With PBEsol, we obtain for Sc4InAl2GaN8 [P2/m, #10] (+2% uniaxial deformation along [010]) a mean electron mass of 0.28 electron masses.
With PBE, we obtain for cubic perovskite CsCdF3 a mean electron mass of 0.41 electron masses.
With AM05, we obtain for Pb2SnTiO6 [R3m] a mean electron mass of 0.87 electron masses.
Calculations on LuScF6 [P-3m1, #164] with PBEsol (remark: doubtful) yield a mean electron mass of 6.54 electron masses.